Simulation summary

With r2SCAN+rVV10+SOC, we obtain for Ta₄TiHf (F-43m) a N(E) within ~0.2 eV of EF of 2.110 states/eV per atom.
With DFT-HSE06, we obtain for AlMo₂ (Cmcm) an atomic volume of 15 A^3/atom.
With DFT-PBEsol, we obtain for NbLaSr₂O₆ (C2/m) (remark: doubtful) an electron effective mass m* of 0.88 m_0.
With PET-OMat-S (machine-learned potential), we obtain for LaCoP (I41md) (-1.6% biaxial strain in the (001) plane) a minimum optical phonon frequency ω_min at the Γ point (imaginary modes negative) of 91.22 cm^-1.
With DFT-r2SCAN, we obtain for HfBi₂PbO₆ (R3) a static relative permittivity of 45.
With DFT-r2SCAN, we obtain for Rb2AcBiS4 (P2/m) (at 2 GPa) a maximum distance from Rb to its first-shell neighbors of 3.352 Å and a volume strain εV of -4.508 %.
Calculations on AgLa₂Si (Fm-3m) with DFT-PBEsol yield an E_f of -0.4 eV per atom.
Calculations on In₂SiGeS₆ (Cm) with SG4 (remark: doubtful: it includes the strain energy of another functional's geometry) yield an E_f of -0.4 eV per atom.
With r2SCAN+SOC, we obtain for Pb₃Ga₂La₄Ge₃ (C2) (remark: doubtful: it includes the strain energy of another functional's geometry) an E_f of -0.6 eV per atom.
Calculations on TiAgCu2 (Fm-3m) with DFT-PBEsol (remark: without LO-TO splitting) yield a maximum zone-center phonon frequency (no LO-TO splitting) of 246 cm^-1.
Calculations on KH₂SI (Pmma) with r2SCAN+SOC yield an atomic volume of 31 A^3/atom.
With DFT-HSE06, we obtain for Sr2AlBiO6 (I4/m) (remark: doubtful) a directional harmonic mean hole mass ⟨1/mh*⟩⁻¹ of 1.217 m_0.